Calculated properties

HSE06 run on an As vacancy near the interface of pseudomorphic In0.5Al0.5As on In0.5Ga0.5As(001), 2.2 Å into the In0.5Al0.5As from interface 1, at a site bonded to 2 Al + 2 In, Fermi level at the VBM of In0.5Ga0.5As, against grey As (remark: one site in one model; not checked against measurements) finished: E_f (q = +3) = 3.21 eV, E_f (q = +2) = 3.18 eV, E_f (q = +1) = 2.58 eV, E_f (q = 0) = 3.41 eV, E_f (q = -1) = 4.07 eV
r2SCAN+rVV10//rev-vdW-DF2 run on TiCpCl adsorbed on Si/Ti-terminated C54-TiSi2(131) (axes a < b < c) (remark: the same calculation in rev-vdW-DF2 missed its lab check) finished: ΔEf [Ti(s), CH4(g), HCl(g), H2(g) reference] = 1.03 eV
rev-vdW-DF2 run on SiH3SiH2 adsorbed on Si-terminated NiSi2(111) precovered with 5.2 CH2CHCH2 per nm², 1.15 nm² cell (remark: this method missed its lab check on clean surfaces; the surface itself rearranges; the layer rearranges into a higher form than its reference, and a lower one may exist; the layer has a lower arrangement that the search missed; the search may have missed a lower arrangement of the layer) finished: formation energy relative to SiH4(g) and H2(g) = 0.11 eV, coverage-induced change in adsorption energy from the clean surface (positive if weaker) = 0.83 eV
optB88-vdW//rev-vdW-DF2 run on SiHI2 adsorbed on a silicon-terminated Mo3Si(110) slab precovered with 8.9 chlorine atoms per nm², cell cross-section 1.35 nm^2 (remark: the same calculation in rev-vdW-DF2 missed its lab check on clean surfaces; the surface itself rearranges) finished: reaction energy to form it from the gases HI, SiH4 and H2 = -0.87 eV